Calculated properties

* Pd2Al3 (P-3m1), N at a vacancy of Pd near Pd on Al's site, replacing one 2d Al atom: RPBE + defect scattering theory (remark: not checked against measurements) Δρ0,avg/c in the dilute limit 34.0 μΩ cm per at.%
* Al6Re (Cmcm), complex of interstitial oxygen and an aluminum vacancy, vacancy on the 8g Al site, in a hole beside the vacant site: RPBE + defect scattering theory (remark: not checked against measurements; only the initial slope, as a whole at.% may add far less) Δρ0,avg/c in the dilute limit 65.8 μΩ cm per at.%
* Al3Zr (I4/mmm), complex of interstitial carbon and a zirconium vacancy, D023 structure: LAK + defect scattering theory (remark: not checked against measurements; another form has nearly the same energy) Δρ0,avg/c in the dilute limit 38.5 μΩ cm per at.%
* TiSi2 (Cmcm), interstitial oxygen: PBEsol + defect scattering theory (remark: not checked against measurements) Δρ0,avg/c in the dilute limit 30.8 μΩ cm per at.%